Simulation summary

* Ti2HfNbC4 in P4mm: HISS volume per atom 11 Å^3/atom
* B33 HfPt in Cmcm, #63: PBEsol (remark: without LO-TO splitting) highest Γ-point phonon frequency 159 cm⁻¹
* wurtzite-stannite MgCu2SiSe4, +4.5% shear deformation between [010] and [100]: vdW-DF3-opt1 E(ε) − E(0) 2.939 meV/atom, shear stress τ 0.958 GPa
* orthorhombic RbMgAuSe2 in Cmme, #67, fixed RbMgAuTe2 cell: HISS+SOC calculated electronic band gap 3.0 eV
* CsCl-type H4NF: LDA lowest Γ-point phonon frequency excluding acoustic modes (imaginary reported as negative) 290.0 cm⁻¹
* tetragonal In4PAs2Sb in P-42m, #111: SCAN+rVV10 volume per atom 29 Å^3/atom
* triclinic AgAuN4Te2 in P-1, #2, -0.75% uniaxial deformation along [010]: HSE06+D3 volume per atom 28 Å^3/atom
* NbAuAl2 in P4/mmm, on the lattice of NbRhAl2: r2SCAN density of electronic states g(E) within roughly 0.2 eV on either side of the Fermi level 0.306 states/eV per atom, average Fermi velocity 6.349 10⁵ m/s, polarization-averaged intraband plasma energy 5.257 eV, Drude plasma frequency for light polarized in the basal plane 5.381 eV, direction-averaged ρλ 13.52 10⁻¹⁶ Ω m², ρ_0λ within the basal plane 12.47 10⁻¹⁶ Ω m²
* trigonal CaSn2Se3 in P-3m1, #164: MACE-MPA-0 (machine-learned potential) lowest Γ-point phonon frequency excluding acoustic modes (imaginary reported as negative) 38.30 cm⁻¹
* trigonal CsGeSb in P3m1, #156: r2SCAN lowest Γ-point phonon frequency excluding acoustic modes (imaginary reported as negative) 58.32 cm⁻¹
* orthorhombic MgCd3SeTe3 in Pmm2, #25, +2% uniaxial deformation along [010]: HSE06 calculated electronic band gap 1.7 eV
* tetragonal HfPdAl2 in P4/mmm, #123: SevenNet-0 (machine-learned potential) elastic tensor component C44 65.74 GPa, Hill-averaged Poisson ratio 0.344, v_L (polycrystal) 4.801 km s⁻¹, aggregate shear-wave velocity V_S 2.343 km s⁻¹, θ_D^el 306.1 K